Computed values

At the r²SCAN level, MnPt<sub>2</sub>Ni<sub>5</sub> [#47] shows a near-Fermi-level density of states (DOS, window half-width ≈ 0.4 eV) of 0.885 states/eV per atom, a spin polarisation in the vicinity of the Fermi level of -59.99 % and a largest atomic spin magnetic moment of 3.848 μB.
At the HSE06 level, the (010) facet of CsPbAs [#160] (19.6 Å film) shows a surface formation energy of 0.29 J m-2.
At the r²SCAN level, Cd<sub>In</sub> (site 2 of 2) in Y<sub>3</sub>Sc<sub>2</sub>In<sub>2</sub>N<sub>7</sub> [#44] (1 in 4) shows a cell parameter a of 3.354 Å, a length of lattice vector b of 4.760 Å, a cell length c of 23.19 Å, a mean distance between the dopant and its 6 nearest neighbours of 2.397 Å and a per-atom volume change ΔV/V<sub>0</sub> of 0.455 %.
According to PBEsol, neutral Va<sub>Te</sub> (site 1 of 2) in Y<sub>8</sub>Sb<sub>3</sub>PTe<sub>4</sub> [#166] (32-atom cell, from the pure elements) has a formation energy of 3.72 eV.
At the LDA level, Mg<sub>Ti</sub> in Ti<sub>2</sub>InN MAX phase (1 in 16) shows a near-Fermi-level density of states (DOS, window half-width ≈ 0.4 eV) of 0.520 states/eV per atom.
At the OFR2 level, a neutral In vacancy (site 2 of 2) in In4Al3Sb7 [Imm2] (28-atom cell, from the pure elements) (remark: doubtful: it includes the strain energy of another functional's geometry) shows a formation energy of 2.83 eV.
At the PBEsol level, a neutral Cl vacancy in Li2TlBiCl6 [R-3] (30-atom cell) shows a net spin magnetisation per cell of 1 μB and a largest atomic spin magnetic moment of 0.341 μB.
According to vdW-DF3-opt1, the (100) facet of HfPd<sub>2</sub>Si<sub>2</sub> [#139] (5.8 Å film) has a workfunction of 4.76 eV.
At the r2SCAN+SOC level, In<sub>3</sub>Al<sub>2</sub>As<sub>4</sub>Sb [#44] shows a hole effective mass (harmonic mean over directions) of 0.107 m0.
At the BEEF-vdW level, Rh<sub>Ir</sub> in MoIrCo<sub>2</sub> [#123] (1 in 8) shows a near-Fermi-level density of states (DOS, window half-width ≈ 0.4 eV) of 0.979 states/eV per atom, a spin polarisation in the vicinity of the Fermi level of 2.34 %, a net spin magnetisation per cell of 6.162 μB and a largest atomic spin magnetic moment of 0.479 μB.
At the PBEsol level, the (100) facet of CoAu<sub>3</sub>Cu<sub>2</sub>Sn<sub>6</sub> [#12] (19.4 Å film) shows a surface formation energy of 0.99 J m-2.
At the HSE06 level, neutral Hf<sub>Al</sub> in HfFePtAl [#216] (32-atom cell, from the pure elements) (remark: doubtful: it includes the strain energy of another functional's geometry) shows a formation energy of 0.60 eV.